Calculated properties

Calculations on BaCo2Pb2 in I4/mmm, #139 with DFT (PBEsol) yield a calculated density of 9.502 g/cm3, a mean NN distance of 2.767 angstrom, a cell parameter a of 4.531 angstrom, a cell length c of 11.40 angstrom and an average nearest-neighbor distance at the 4-coordinate Pb site of 2.555 angstrom.

Calculations on TiIr5 in F-43m with HSEsol yield a density of states within about 0.2 eV of the Fermi energy of 0.821 states/eV per atom.

With DFT-LDA, we obtain for RuFe2AlC in P4/mmm (spins 120° spiral) a calculated band-gap energy of 0.00 eV.

Calculations on RbKTiCl6 in I-4, #82 (fixed RbKZrCl6 cell) with DFT (PBEsol) yield a C33 of 8.28 GPa, a C44 of 1.65 GPa, a Hill-averaged Poisson ratio of 0.297, a polycrystalline longitudinal sound velocity of 1.959 km/s, a shear sound speed (polycrystalline) of 1.052 km/s and an elastic Debye temperature θD of 114.4 K.